Q: What does rev-vdW-DF2 give for interstitial oxygen just below the Si/Ti-terminated (0001) surface of Ti5Si3 (least tightly bound of 2 adsorbed O per cell (4.2 per nm²), incorporated at its most favorable site up to 2.15 Å into the slab, with the others kept on the surface) (remark: this method missed its lab check on pure metals)?
A: The energy relative to adsorbed O is -1.50 eV.

Task: estimate the r2SCAN+rVV10 on rescaled rev-vdW-DF2 geometries result for O at a subsurface interstitial site of Si-terminated MnP-structured RhSi(011) (cell axes ordered b < a < c, 10.1 atoms/nm² of O (8 per cell), weakest-bound adatom at its most stable site with depth 2.15–4.3 Å, remaining adatoms on the surface) (remark: the same calculation in rev-vdW-DF2 missed its lab check on pure metals; the layer reconstructs the surface, and other reconstructions may be lower; a whole plane shifted sideways, so it may depend on the slab's size; reference state: metastable, as a structure with a displaced host atom lies over 1 eV lower).
Answer: energy relative to adsorbed O 0.89 eV

Task: estimate the r2SCAN+rVV10 on rescaled rev-vdW-DF2 geometries result for Ru(0001) with subsurface interstitial O (least tightly bound of 9 adsorbed O per cell (15.7 per nm²), incorporated at its most favorable site up to 2.15 Å into the slab, with the others kept on the surface) (remark: the same calculation in rev-vdW-DF2 missed its lab check on pure metals).
Answer: energy relative to adsorbed O 2.42 eV

Q: What does r2SCAN+rVV10 on rescaled rev-vdW-DF2 geometries give for subsurface interstitial O under the Pd(111) surface (the most weakly bound atom of an adsorbed layer of 5.0 O atoms/nm² (3 per cell), with the others left on the surface, most stable site up to 2.15 Å deep) (remark: the same calculation in rev-vdW-DF2 missed its lab check on pure metals)?
A: The energy relative to adsorbed O is 0.99 eV.

Task: estimate the rev-vdW-DF2 result for N-terminated ε-TaN(10-11) with subsurface interstitial O (least tightly bound of 8 adsorbed O per cell (9.5 per nm²), incorporated at its most favorable site up to 2.15 Å into the slab, with the others kept on the surface) (remark: this method missed its lab check on pure metals; the layer reconstructs the surface, and other reconstructions may be lower; a whole plane shifted sideways, so it may depend on the slab's size; reference state: metastable, as a structure with a displaced host atom lies lower).
Answer: energy relative to adsorbed O -0.07 eV

Task: estimate the rev-vdW-DF2 result for Si-terminated C49-TiSi2(021) with subsurface interstitial O (axes a < c < b, the most weakly bound atom of an adsorbed layer of 4.9 O atoms/nm² (4 per cell), with the others left on the surface, most stable site up to 2.37 Å deep) (remark: this method missed its lab check on pure metals; the real surface would probably be partly covered by its own adatoms).
Answer: energy relative to adsorbed O 1.93 eV